Calculated properties

amorphous InGaZnO4 with one O atom replaced by F, where the host O had bonds of 1.97 Å to Zn and 2.06, 2.20 and 2.21 Å to In, Fermi level at the bottom of the conduction band, with respect to 1/2 F2 and 1/2 O2 by HSE06 (relaxed in HSE06) (remark: a learned potential made the glass; not checked against measurements; one site in one model; the ion has left its site, so it's more like an interstitial near a neutral vacancy) -> formation energy (charge -1) -0.44 eV
CH3C(CH)N adsorbed on Mo(111) by rev-vdW-DF2 (remark: this method missed its lab check) -> formation energy (against CH4(g), NH3(g) and H2(g)) 1.16 eV
CHC(C)O adsorbed on the Ru(10-15) surface by RPBE//rev-vdW-DF2 (remark: the same calculation in rev-vdW-DF2 missed its lab check) -> formation energy (against CH4(g), H2O(g) and H2(g)) 4.60 eV